DFT results

1. RhGe (space group #62): r2SCAN density of states within about 0.2 eV of the Fermi level 0.447 states/eV per atom
2. MoGeSi (space group Pnma), (100) surface, 9.3 Å film: PBE density of states within about 0.2 eV of the Fermi level 0.524 states/eV per atom
3. FeSe (space group #129), 2D sheet, 3 layers: LDA (remark: doubtful) density of states within about 0.2 eV of the Fermi level 0.740 states/eV per atom
4. CoFe3(010) surface (space group #65), 5.9 Å film: LDA density of states within about 0.2 eV of the Fermi level 1.040 states/eV per atom, spin polarisation near the Fermi level -37.58 %, largest spin moment on one atom 2.545 μB
5. rocksalt YS: r2SCAN+rVV10 density of states within about 0.2 eV of the Fermi level 0.445 states/eV per atom, mean Fermi velocity 8.948 10⁵ m/s
6. NbTiO4 (space group Cmmm): PBEsol density of states within about 0.2 eV of the Fermi level 0.582 states/eV per atom
7. FeNi, film, in (101) orientation,, about 10 Å thick ({111} on the underlying cubic axes): r2SCAN density of states within about 0.2 eV of the Fermi level 0.713 states/eV per atom, spin polarisation near the Fermi level -58.29 %, largest spin moment on one atom 3.121 μB
8. ZnSnSb2 (space group P-4m2): PBE+D3(BJ) density of states within about 0.2 eV of the Fermi level 0.301 states/eV per atom, mean Fermi velocity 6.046 10⁵ m/s
9. Ta, film, in (111) orientation,, about 10 Å thick, with Au for the outermost Ta: PBEsol density of states within about 0.2 eV of the Fermi level 1.166 states/eV per atom
10. TiNbN2 (space group P-6m2): PBE density of states within about 0.2 eV of the Fermi level 0.467 states/eV per atom, mean Fermi velocity 2.242 10⁵ m/s, spin polarisation near the Fermi level -19.07 %, shear modulus (Hill average) 179.1 GPa, Young's modulus (Hill average) 441.2 GPa, elastic constant C11 521.2 GPa
11. ReMoSe4 (space group #12), 2D sheet, 1 layer: PBE+D3(BJ) density of states within about 0.2 eV of the Fermi level 0.415 states/eV per atom
12. AuNiSn, (001) film, about 12 Å thick, with Pb for the outermost Sn: r2SCAN+rVV10 (remark: doubtful) density of states within about 0.2 eV of the Fermi level 0.606 states/eV per atom
13. CuAl2, film, in (110) orientation,, about 12 Å thick, with Pt for the outermost Al: MS2 density of states within about 0.2 eV of the Fermi level 0.309 states/eV per atom
14. Co, film, in (0001) orientation,, about 10 Å thick: PBEsol density of states within about 0.2 eV of the Fermi level 0.989 states/eV per atom, spin polarisation near the Fermi level -67.71 %, largest spin moment on one atom 1.761 μB
15. delta′-Ti2N(001) surface (space group #141), 6.7 Å film: LDA density of states within about 0.2 eV of the Fermi level 0.706 states/eV per atom
16. CrTiC2(11-20) surface (space group #166), 8.8 Å film: r2SCAN (remark: doubtful) density of states within about 0.2 eV of the Fermi level 0.417 states/eV per atom
17. Ta2N (space group P-3m1), (10-10) surface, 5.4 Å film: PBE density of states within about 0.2 eV of the Fermi level 0.980 states/eV per atom
18. NiFe2 (space group #12): r2SCAN density of states within about 0.2 eV of the Fermi level 0.686 states/eV per atom, spin polarisation near the Fermi level -61.90 %, largest spin moment on one atom 2.844 μB
19. ZnLi(110) surface (space group #221), 17.2 Å film: PBE density of states within about 0.2 eV of the Fermi level 0.344 states/eV per atom
20. Cd3S2Se(11-20) surface (space group #164), 5.8 Å film: LDA density of states within about 0.2 eV of the Fermi level 0.416 states/eV per atom
21. TaWSe4 (space group C2/m), sheet, 1 layer: LDA density of states within about 0.2 eV of the Fermi level 0.547 states/eV per atom
22. rhombohedral Sb (space group #166): PBE+D4 (remark: doubtful) density of states within about 0.2 eV of the Fermi level 0.072 states/eV per atom
23. Cu3Ni2(100) surface (space group #12), 7.2 Å film: r2SCAN+rVV10 (remark: doubtful) density of states within about 0.2 eV of the Fermi level 0.963 states/eV per atom
24. BiInBa2 (space group #38): PBE density of states within about 0.2 eV of the Fermi level 0.640 states/eV per atom, mean Fermi velocity 3.075 10⁵ m/s, shear modulus (Hill average) 13.39 GPa, Young's modulus (Hill average) 34.08 GPa, Poisson's ratio (Hill average) 0.273, longitudinal speed of sound in a polycrystal 2.694 km/s